DFT results

An In atom (bonded to 6 O at 2.08 to 2.39 Å) in a-In–Ga–Zn–O with cation ratio In:Ga:Zn = 1:4:1 (quenched structure 8, no defects) was studied in r2SCAN with semicore states (remark: such values missed their lab check, which had only other elements; a learned potential made the glass; the sign means little, as η is near 1), where its ¹¹⁵In C_Q equals -195 MHz.

An In atom (bonded to 6 O; 3.16 Å from the defect) at interstitial H (charge -1; as a hydroxyl; nearest metals Ga at 2.4 Å, In at 2.6 Å, In at 2.7 Å, In at 2.7 Å and In at 3.2 Å) in a-In–Ga–Zn–O with cation ratio In:Ga:Zn = 10:1:1 was studied in HSE06 on r2SCAN geometries (remark: such values missed their lab check, which had only other elements; a learned potential made the glass; metals trap two of the electrons, and in HSE06 such forms are almost never as stable as charge +1; includes a lasting rearrangement of the glass), where its ¹¹⁵In C_Q equals -146 MHz.

An In atom (bonded to 6 O; 3.89 Å from the defect) at an O vacancy with one H 2.5 Å away (charge -1; as H on metal; the missing O was bonded to 3 In; the metals nearest to the vacant site are In at 1.6 Å, In at 1.9 Å, In at 2.2 Å, Ga at 3.2 Å and In at 3.5 Å) in amorphous In-Ga oxide (In:Ga = 1:1) was studied in HSE06 on r2SCAN geometries (remark: such values missed their lab check, which had only other elements; a learned potential made the glass; metals trap two of the electrons, and in HSE06 such forms are almost never as stable as charge +1), where its ¹¹⁵In C_Q equals -180 MHz.

Within LAK on r2SCAN geometries, an In atom (bonded to 6 O; 3.53 Å from the defect) at an O vacancy (charge 0; the missing O was bonded to 4 In; nearest metals In at 2.0 Å, In at 2.2 Å, In at 2.5 Å, In at 2.5 Å and In at 3.4 Å) in non-crystalline In2O3 (remark: such values missed their lab check, which had only other elements; a learned potential made the glass; it may ionize in a larger cell) is found to have a ¹¹⁵In C_Q of -196 MHz.